First-principles data

Crystal & Case & Theory & Remark & Energy relative to AbA BccB stacking [meV per unit cell] & Interlayer spacing between the facing atomic planes [Å] & Electrostatic potential step (vacuum above minus below) [mV] \\
\hline
bilayer of GaSe-type Ga2SSe (S-Ga-Ga-Se from the bottom) on H-MoTe2 with its upper layer shifted 5/12 of the cell's long diagonal from AbA AbbA stacking & sites lettered from the bottom, anions in capitals, strained to a common lattice, AbA BccB is at 1/3 & r2SCAN+rVV10 & not checked against measurements & 10.10 & 3.440 & 231.9 \\